With MACE-MPA-0 (machine-learned potential), we obtain for Ru3Ir2Ni2 [R-3m] (remark: without LO-TO splitting) a highest phonon wavenumber at q = 0 (without LO–TO splitting) of 209 1/cm.
With HSE06, we obtain for ZnSc₂LaN [No. 123] (remark: without LO-TO splitting) a highest phonon wavenumber at q = 0 (without LO–TO splitting) of 415 1/cm.
With EAM (force field), we obtain for ZrPt6Cu [P4/mmm] (remark: without LO-TO splitting) a highest phonon wavenumber at q = 0 (without LO–TO splitting) of 199 1/cm.
With PBEsol, we obtain for InNaO₂ [No. 166] (remark: without LO-TO splitting) a highest phonon wavenumber at q = 0 (without LO–TO splitting) of 474 1/cm.